Calculations on Hf on Al's site next to Zr on Al's site in wurtzite AlN (space group P63mc) (charge 0, spin 1, about Cs symmetry, nucleus: Al with 4 N at 1.85 to 1.89 Å, 3.23 Å from the atom with the most spin, mean of 2 alike) with PBEsol on HSE06 geometries (remark: the ground state is unsure; the isotropic part lacks core polarization) yield a ²⁷Al isotropic hyperfine coupling constant of 11.7 MHz and a ²⁷Al dipolar hyperfine coupling b (A_∥ = a_iso + 2b) of 0.75 MHz. Calculations on the Mg_Al–V_Al complex in θ-aluminum(III) oxide (charge -1, spin 3/2, on the Al site with 4 O at a mean 1.77 Å and the Al site with 6 O at a mean 1.93 Å, about Cs symmetry, nucleus: Al with 6 O at 1.82 to 1.95 Å, 4.78 Å from the atom with the most spin, mean of 2 alike) with r²SCAN on HSE06 geometries (remark: the ground state is unsure; the isotropic part lacks core polarization) yield a ²⁷Al isotropic hyperfine coupling constant of -9.68 MHz and a ²⁷Al dipolar hyperfine coupling b (A_∥ = a_iso + 2b) of 0.42 MHz.